{"compound": "an O vacancy with added NH near the interface of amorphous SiO2 on amorphous InGaZnO4 (model 2)", "system": "1.7 Å into the amorphous SiO2 from interface 1", "method": "HISS", "remark": "one site in one model; a nearby site is lower; a lower state of another sort isn't counted; includes a wider rearrangement of the stack; not checked against measurements", "dissociation energy into the defect plus a free NH radical (positive if bound), charge +1 conserved [eV]": 5.40}
{"compound": "O vacancy with added NH near the a-HfO2/a-In2O3 interface", "system": "a-In2O3 side of interface 1, d = 0.6 Å", "method": "HISS", "remark": "one site in one model; a lower structure may be missing; the passivant doesn't stay bonded at the defect; includes a wider rearrangement of the stack; not checked against measurements", "energy released on binding a free NH radical with the Fermi level at the top of the amorphous In2O3 valence band [eV]": 6.96, "energy released on attaching a gas-phase NH radical with EF midway between the VBM and CBM of amorphous In2O3 [eV]": 4.00}
{"compound": "an O vacancy with added NH near the interface of amorphous Al2O3 on amorphous InGaZnO4", "system": "1.5 Å into the amorphous InGaZnO4 from interface 1", "method": "r2SCAN meta-GGA", "remark": "one site in one model; a nearby site is lower; a lower state of another sort isn't counted; a lower structure may be missing; not checked against measurements", "dissociation energy into the defect plus a free NH radical (positive if bound), charge +2 conserved [eV]": 3.13, "energy released on attaching a gas-phase NH radical with EF midway between the VBM and CBM of amorphous InGaZnO4 [eV]": 3.13, "Eb(NH) (free-radical reference, EF = E_CBM of a-InGaZnO4, positive if bound) [eV]": 4.20}